Crystal, System, Method, Shortest bond length from Ce to the ligand's carbonyl O [Å], Longest bond length from Ce to the ligand's carbonyl O [Å], Bond length from Ce to hydroxide [Å], Shortest bond length from Ce to water [Å], Longest bond length from Ce to water [Å]
dication [Ce(C5H7O2)(OH)(H2O)6]²⁺ in water, "tricapped trigonal prismatic, singlet, ligand bound by 2 carbonyl O; ligand, in any protonation state: acetylacetonate", B3LYP-D4/C-PCM with no outer waters, 2.272, 2.359, 2.109, 2.532, 2.633